In₂NpBr₆ (indium neptunium bromide) (P2₁/c)
functional: r2SCAN+rVV10
electron density-of-states effective mass: 9.2 m₀
effective density of states at the conduction band edge at room temperature: 7e+20 cm^-3
separation between the lowest conduction band and the next one of the same spin: 0.00 eV
energy distance to the bottom of the conduction band of opposite spin: 0.59 eV
m_h*: 1.6 m₀
density of states effective mass of holes: 1.9 m₀

SrNiOS (P4/nmm)
functional: r²SCAN
electron density-of-states effective mass: 3.5 m₀
effective density of states at the conduction band edge at room temperature: 1.6e+20 cm^-3
separation between the lowest conduction band and the next one of the same spin: 0.48 eV
m_h*: 1.3 m₀
density of states effective mass of holes: 2.0 m₀
valence band effective density of states N_v at room temperature: 7.2e+19 cm^-3

CuAlSnS4 (Imma)
functional: r²SCAN
electron density-of-states effective mass: 1.1 m₀
effective density of states at the conduction band edge at room temperature: 2.7e+19 cm^-3
energy separation to the next conduction band: 0.00 eV
m_h*: 0.97 m₀
density of states effective mass of holes: 6.0 m₀
valence band effective density of states N_v at room temperature: 3.7e+20 cm^-3

C₃H₃O₂N₄I (P1̄)
functional: r2SCAN+rVV10
electron density-of-states effective mass: 6.7 m₀
effective density of states at the conduction band edge at room temperature: 4.3e+20 cm^-3
energy separation to the next conduction band: 0.22 eV
m_h*: 1.8 m₀
density of states effective mass of holes: 3.6 m₀
valence band effective density of states N_v at room temperature: 1.7e+20 cm^-3

KPaGeO₅ (C2/c)
functional: r²SCAN
electron density-of-states effective mass: 34 m₀
effective density of states at the conduction band edge at room temperature: 4.9e+21 cm^-3
energy separation to the next conduction band: 0.00 eV
m_h*: 2.9 m₀
density of states effective mass of holes: 7.7 m₀
valence band effective density of states N_v at room temperature: 5.4e+20 cm^-3

LiGdOS (P4/nmm)
functional: r²SCAN
electron density-of-states effective mass: 0.61 m₀
effective density of states at the conduction band edge at room temperature: 1.2e+19 cm^-3
separation between the lowest conduction band and the next one of the same spin: 0.24 eV
m_h*: 1.2 m₀
density of states effective mass of holes: 3.1 m₀
valence band effective density of states N_v at room temperature: 1.4e+20 cm^-3

PaTaVO6 (P-31c)
functional: r2SCAN+U
electron density-of-states effective mass: 32 m₀
effective density of states at the conduction band edge at room temperature: 4.6e+21 cm^-3
separation between the lowest conduction band and the next one of the same spin: 0.00 eV
m_h*: 30 m₀
density of states effective mass of holes: 22 m₀
valence band effective density of states N_v at room temperature: 2.6e+21 cm^-3

TlNiSO4 (P21/m)
functional: r2SCAN+U
electron density-of-states effective mass: 1.2 m₀
effective density of states at the conduction band edge at room temperature: 3.3e+19 cm^-3
separation between the lowest conduction band and the next one of the same spin: 0.39 eV
m_h*: 0.82 m₀
density of states effective mass of holes: 4.7 m₀
valence band effective density of states N_v at room temperature: 2.5e+20 cm^-3

CsLiBeBr₄ (cesium lithium beryllium bromide) (P2₁/m)
functional: r2SCAN+rVV10
electron density-of-states effective mass: 0.34 m₀
effective density of states at the conduction band edge at room temperature: 5e+18 cm^-3
energy separation to the next conduction band: 0.66 eV
m_h*: 1.5 m₀
density of states effective mass of holes: 3.9 m₀
valence band effective density of states N_v at room temperature: 1.9e+20 cm^-3

IrF₄ (iridium fluoride) (Fdd2)
functional: r²SCAN
electron density-of-states effective mass: 8.2 m₀
effective density of states at the conduction band edge at room temperature: 5.9e+20 cm^-3
separation between the lowest conduction band and the next one of the same spin: 0.00 eV
energy distance to the bottom of the conduction band of opposite spin: 1.67 eV
m_h*: 8.6 m₀
density of states effective mass of holes: 12 m₀

Nd₃AlS₆ (neodymium aluminum sulfide) (Cmc2₁)
functional: r2SCAN+rVV10
electron density-of-states effective mass: 1.2 m₀
effective density of states at the conduction band edge at room temperature: 3.4e+19 cm^-3
energy separation to the next conduction band: 0.68 eV
m_h*: 1.5 m₀
density of states effective mass of holes: 2.4 m₀
valence band effective density of states N_v at room temperature: 9.1e+19 cm^-3

C₁₃H₂₀BrNO₂ (P1̄)
functional: r2SCAN+rVV10
electron density-of-states effective mass: 5.3 m₀
effective density of states at the conduction band edge at room temperature: 3.1e+20 cm^-3
energy separation to the next conduction band: 0.27 eV
m_h*: 9.8 m₀
density of states effective mass of holes: 7.0 m₀
valence band effective density of states N_v at room temperature: 4.6e+20 cm^-3